aqueous reaction CH3C(O)OOH + H16GeOSi9 (SMILES O[Si]12[SiH2][SiH]3[SiH2][SiH]([SiH2][SiH]([SiH2]3)[GeH2]1)[SiH2]2) → CH3COOH + H16GeO2Si9 (SMILES O[Si]12[O][GeH2][SiH]3[SiH2][SiH]([SiH2][SiH]([SiH2]3)[SiH2]1)[SiH2]2), 1 M undissociated species in pure water, implicit solvent only by ωB97M-V/SMD//B3LYP-D4 (remark: checked against only a few measurements) → Gibbs free energy change for the reaction at 25 °C -429.4 kJ/mol, reaction electronic energy -436.4 kJ/mol
Al(CH₃)₃ coadsorbed with acac on Mo(321) (acac preadsorbed at 1.8 nm⁻²), 1.67 nm² cell, acac: acetylacetonate by optB88-vdW//rev-vdW-DF2 (remark: the same calculation in rev-vdW-DF2 missed its lab check on clean surfaces; an adsorbed state may be short-lived; it may split as it lands; the layer has a lower arrangement that the search missed; the clean surface's cell may differ in width) → adsorption energy penalty vs. the clean surface (positive = weaker binding) 0.25 eV
a-GaZnO (Ga:Zn = 1:5), H atom (neighbours Zn at 1.78 Å (which has 3 O), Zn at 1.79 Å (3 O), Zn at 1.92 Å (3 O); nearest O at 2.92 and 2.93 Å) at an O vacancy holding two H (charge 0; as two H on metals; the missing O was bonded to 4 Zn; nearest metals Zn at 1.6 Å, Zn at 2.1 Å, Zn at 2.1 Å, Zn at 2.7 Å and Zn at 3.5 Å) by r2SCAN (remark: such values missed their lab check, which had only other elements; a learned potential made the glass; includes a lasting rearrangement of the glass) → NQCC C_Q for ²H -0.039 MHz, EFG asymmetry parameter η 0.70
gaseous Hf(MeCp)(NMe2)3, name: tris(dimethylamido)(methylcyclopentadienyl)hafnium by G0W0@ωB97X-D3(BJ)//ωB97X-D3(BJ) (remark: not checked against measurements) → ionisation energy of occupied level 7, counted from the highest, degenerate levels grouped 12.8 eV, ionisation energy of occupied level 8, counted from the highest, degenerate levels grouped 13.1 eV, ionisation energy of occupied level 9, counted from the highest, degenerate levels grouped 13.4 eV, ionisation energy of occupied level 10, counted from the highest, degenerate levels grouped 13.5 eV, ionisation energy of occupied level 11, counted from the highest, degenerate levels grouped 14.5 eV, ionisation energy of occupied level 12, counted from the highest, degenerate levels grouped 14.6 eV
diamond(100)-(2×1), with one H on each dimer atom, after adsorbing 15.8 O per nm², removal of one surface atom as C(g), surface area of 1.01 nm² per cell by rev-vdW-DF2//r2SCAN+rVV10 (remark: not checked against measurements; an upper bound) → removal energy at the easiest site found, with any ligands taken from the surface 9.69 eV
isolated slab of 4 cation layers cleaved from bulk rutile SnO₂ (P42/mnm) along the (110) plane, 2 adsorbed NH₃ per face in a 2×1 cell (43 Å²) by r2SCAN+rVV10 (remark: not checked against measurements) → eff. coordination no., cation layer 1 from the surface, avg. of both faces 6.0, eff. coordination no., cation layer 2 from the surface, avg. of both faces 6.0
Ag at the Σ9 (221)[1-10] symmetric tilt grain boundary in fcc Rh, substituting for Rh, 2.31 solute atoms per nm² by PBEsol + Landauer transport (remark: the same calculation in r2SCAN missed its lab check on pure metals' clean boundaries; may not be converged) → increase in resistance-area product over the clean boundary 0.048 fΩ m², AR 0.455 fΩ m², mean electron reflectance 50.5 %, Landauer–Büttiker conductance per unit area 1.110 ×10¹⁵ S/m²
N impurity at the bcc W Σ9 (114)[1-10] symmetric tilt GB, interstitial solute, areal density 4.69 nm⁻² by PBEsol + spin-orbit coupling + Landauer transport (remark: the same calculation in r2SCAN missed its lab check on pure metals' clean boundaries; the solute changed the boundary's structure; the functionals differ widely on the added resistance; may not be converged) → increase in resistance-area product over the clean boundary 0.16 fΩ m², AR 1.76 fΩ m², mean electron reflectance 58.7 %, Landauer–Büttiker conductance per unit area 0.3335 ×10¹⁵ S/m²
the reaction Ta((CH3)3CN)(N(CH3)2)3(NH3)* → Ta((CH3)3CN)(N(CH3)2)2(NH3)* + N(CH3)2* on N-terminated ε-TaN(10-11) by harmonic transition-state theory on r2SCAN+rVV10//rev-vdW-DF2 (remark: the same calculation in rev-vdW-DF2 missed its lab check on barriers; a pose with a barely broken bond is lower) → log10 k_fwd (s⁻¹) at 200 °C 12.5, log10 k_fwd (s⁻¹) at 300 °C 12.5, log10 k_fwd (s⁻¹) at 400 °C 12.5
amorphous In-Ga oxide (In:Ga = 1:5), O atom (of a hydroxyl; neighbours Ga at 1.88 Å (which has 5 O), Ga at 1.88 Å (4 O); H at 0.971 Å; 0.97 Å from the defect) at interstitial H (charge +1; as a hydroxyl; nearest metals Ga at 2.4 Å, Ga at 2.5 Å, Ga at 2.7 Å, Ga at 2.7 Å and In at 3.5 Å) by LAK on r2SCAN geometries (remark: such values missed their lab check; a learned potential made the glass; includes a lasting rearrangement of the glass) → ¹⁷O quadrupolar coupling constant C_Q 7.00 MHz, EFG asymmetry parameter η 0.83
uncovered (0001) face of ruthenium, band of the C-H stretch of CH2 bonded to three Ru (the lower in wavenumber of 2 such; one mode per cell) at the reacting site after the step Me* → CH2* + H* (earlier: Me is adsorbed alone), in-plane cell area of 1.0 nm² by rev-vdW-DF2 (remark: such values missed their lab check in r2SCAN+rVV10; the product may have lower forms) → harmonic vibrational frequency 1947 1/cm
reaction Rh(Cp)* → Rh(cyclo[CCHCHCHCH])* + H* on Si-terminated MnP-type RhSi(011) (axes b < a < c) precovered with 15.2 Si per nm², in-plane cell area 1.58 nm² by RPBE//rev-vdW-DF2 (remark: this method puts whole depositions too far uphill; the surface itself rearranges; an adsorbed state may be short-lived) → ΔEr (each adsorbed species calculated separately) -0.24 eV
monoclinic HfO₂ in No. 14, N_{O}–Zr_{Hf} center, charge 0, spin 1/2, on the O site with 3 Hf at a mean 2.08 Å, about C1 symmetry, nucleus: O with 3 Hf at 2.14 to 2.26 Å and 1 Zr at 2.25 Å, 2.97 Å from the atom with the most spin by HSE06 (remark: this charge is never the stable one) → ¹⁷O A-tensor eigenvalue of smallest magnitude -2.34 MHz, ¹⁷O HFC principal value Aii (second largest in magnitude) -2.39 MHz, largest-magnitude principal value of the ¹⁷O hyperfine tensor -9.70 MHz, A_iso^core(¹⁷O) 1.74 MHz
cubic Y2O3 in Ia-3, Co on Y's site, on the Y site with 6 O neighbours at a mean 2.28 Å, net spin 4 μB at charge 0 and 3 μB at charge -1 by r2SCAN (remark: such values missed their lab check) → Franck–Condon energy EFC in final charge state 0, from the ground-state geometry of initial charge state -1 0.95 eV, dimensionless Huang–Rhys coupling constant S for the defect relaxing in charge state 0 from its charge -1 geometry 18, energy of the effective phonon mode at charge 0, 1D configuration coordinate for the 0/-1 transition 46 meV, Franck–Condon energy EFC in final charge state -1, from the ground-state geometry of initial charge state 0 1.02 eV, dimensionless Huang–Rhys coupling constant S for the defect relaxing in charge state -1 from its charge 0 geometry 21, energy of the effective phonon mode at charge -1, 1D configuration coordinate for the 0/-1 transition 43 meV
the aqueous cleavage of the Si-H bond of SiF3-H by OH⁻ with N(CH3)4⁺, 3 further explicit waters, etchant at 1 mol/L, its parts already together, an alternative to the lowest path found, associative path by ωB97M-V/SMD//B3LYP-D4 (remark: this method missed its lab check; rough, as a constrained structure stands in for a saddle) → Gibbs free energy barrier at 25 °C (largest rise from the reactants or any preceding minimum) 111.3 kJ/mol
a-GaZnO (Ga:Zn = 5:1), Ga atom (with a share of the trapped electrons; neighbours O at 1.78, 1.96 and 2.01 Å; nearest metal Ga at 2.38 Å; 3.2 Å from the defect) at interstitial H (charge -1; as a hydroxyl; nearest metals Ga at 2.4 Å, Ga at 2.5 Å, Ga at 2.9 Å, Ga at 3.0 Å and Ga at 3.2 Å) by r2SCAN (remark: not checked against measurements; a learned potential made the glass; metals trap two of the electrons; includes a lasting rearrangement of the glass; without the cell's charged background, about 0.2 eV higher per unit of positive charge; with the core hole its sign may differ) → initial-state Ga 1s core-level shift (CLS) from the mean Ga binding energy in the defect-free film -0.44 eV, Ga 1s BE shift (initial state only, same atom, defective minus pristine) -0.14 eV
reactant complex of the gas-phase abstraction Ir(Me-amd)(CO)2 + Cl → Ir(CH3NC(CH3)NCH2)(CO)2 + HCl, doublet; Me-amd: N,N'-dimethylacetamidinate by r2SCAN-D4//ωB97X-D3(BJ) (remark: not checked against measurements) → relative enthalpy ΔH at 298 K (isolated reactants taken as zero) -192.4 kJ/mol
bare C54-TiSi2(001), surface Ti atom (bonded to 8 Si, and to 5 C of the adsorbate; 0.4 Å above the adsorbate-free surface's top heavy atom) beside intact adsorbed HfCp(NMe2)3, coverage 0.64 per nm² by r2SCAN+rVV10 (remark: the thin slab distorts; the surface is metastable, as it has a lower form; partly dissociated, with a bond stretched by over 18%; at best metastable, as a reacted form is lower) → min. Ti-Si bond distance 2.72 angstrom, maximum Ti–Si bond length 3.03 angstrom, shortest Ti–C bond length to the adsorbate 2.41 angstrom, Ti-C bond length to adsorbate (max) 2.46 angstrom
system of one B atom and a single unsupported 1H-MoS₂ sheet without defects, at the transition state for permeation by rev-vdW-DF2 on r2SCAN+rVV10 geometries (remark: the top may be in a higher spin state; the top is a crossing of two spin states, not a saddle) → total spin magnetic moment 1 Bohr magnetons
amorphous In-Ga-Zn oxide (In:Ga:Zn = 1:2:1), O atom (bonded to 1 In and 2 Ga at 1.81 to 2.13 Å), defect-free, quenched sample 7 by LAK on r2SCAN geometries (remark: such values missed their lab check; a learned potential made the glass) → ¹⁷O quadrupolar coupling constant C_Q 5.55 MHz
m-HfO₂(-111) fluorinated to 18.3 F per nm², reaction Hf* + 4 F* + HCOOH(g) → Hf vacancy + HfF3(HCOO)(g) + HF(g) at a top Hf atom (originally bonded to 6 F; already out on the surface, 6.3 Å from its lattice site), rebuilt surface, 1.31 nm² simulation cell by ωB97M-V//r2SCAN+rVV10 (remark: r2SCAN+rVV10 missed its lab check on which materials etch; the surface has many rebuilt forms, and lower ones may exist; the surface is metastable, as it has a lower form) → total reaction energy per atom removed 2.75 eV
gaseous AlMe2(OtBu), name: (tert-butoxo)dimethylaluminium by G0W0@ωB97X-D3(BJ)//ωB97X-D3(BJ) (remark: not checked against measurements) → ionisation energy of occupied level 8, counted from the highest, degenerate levels grouped 14.1 eV, ionisation energy of occupied level 9, counted from the highest, degenerate levels grouped 14.1 eV, ionisation energy of occupied level 10, counted from the highest, degenerate levels grouped 15.4 eV, ionisation energy of occupied level 11, counted from the highest, degenerate levels grouped 16.0 eV, ionisation energy of occupied level 12, counted from the highest, degenerate levels grouped 18.5 eV, ionisation energy of occupied level 13, counted from the highest, degenerate levels grouped 21.8 eV
the reaction Al(CH3)3* → Al(CH3)2* + CH3* on Al/Sc-terminated Al3Sc(111) precovered with 2.5 (MeCp) per nm², 2.03 nm² cell by optB88-vdW//rev-vdW-DF2 (remark: the same calculation in rev-vdW-DF2 missed its lab check on clean surfaces' barriers; the surface itself rearranges; the layer rearranges into a higher form than its reference, and a lower one may exist; may include a further rebuilding of the surface) → energy barrier for the surface reaction from the adsorbed initial state 0.56 eV, transition-state energy relative to the separately adsorbed products 0.51 eV
cubic rocksalt (B1) Zn₀.₆₇Mg₀.₃₃O doped with lanthanum on 8.33% of the cation sites, charge-balanced by vacancies on 4.17% of the cation sites, σ = 0, single SQS configuration, Zn₂₆Mg₁₆La₄O₄₈ by r2SCAN (remark: not checked against measurements) → cell length a 4.359 angstrom